Calculated properties

r2SCAN meta-GGA predicts that La2NiCuC [P4/mmm, #123] has an interband ε2 averaged over 800–2500 nm of 24. r2SCAN meta-GGA predicts that Y2RhIn [P4/mmm, #123] has an interband ε2 averaged over 800–2500 nm of 29. r2SCAN meta-GGA predicts that MoMnAl2 [P4mm, #99] has an interband ε2 averaged over 800–2500 nm of 14. r2SCAN meta-GGA predicts that ZrCu6In6 [Immm, #71] has an interband ε2 averaged over 800–2500 nm of 38. r2SCAN meta-GGA gives Y3Rh2Si3 [Cmcm, #63] an interband ε2 averaged over 800–2500 nm of 27. r2SCAN meta-GGA predicts that Ca2Pt5Ag5 [Pmmm, #47] has an interband ε2 averaged over 800–2500 nm of 25. r2SCAN+U predicts that Sr4NiSb3O12 [Im-3m, #229] has an interband ε2 averaged over 800–2500 nm of 0.62. r2SCAN meta-GGA predicts that Ti4NbNi4P4 [I4/m, #87] has an interband ε2 averaged over 800–2500 nm of 36. r2SCAN meta-GGA gives Zr2PtZn16 [R3m] an interband ε2 averaged over 800–2500 nm of 42. r2SCAN meta-GGA gives Ag2Au9Sb [P4/mmm, #123] an interband ε2 averaged over 800–2500 nm of 53. r2SCAN meta-GGA predicts that Sr2CuAuAl4 [Amm2, #38] has an interband ε2 averaged over 800–2500 nm of 26. r2SCAN meta-GGA gives Sr3LaAu4 [Im-3m, #229] an interband ε2 averaged over 800–2500 nm of 10. r2SCAN meta-GGA predicts that Sc2TiNi2 [P4/mbm, #127] has an interband ε2 averaged over 800–2500 nm of 37. r2SCAN meta-GGA predicts that W5Mo4Cr [P4/mmm, #123] has an interband ε2 averaged over 800–2500 nm of 53. r2SCAN meta-GGA predicts that PdPtCuAg [R3m, #160] has an interband ε2 averaged over 800–2500 nm of 26. r2SCAN meta-GGA gives PrOs2B2 [Fddd, #70] an interband ε2 averaged over 800–2500 nm of 23.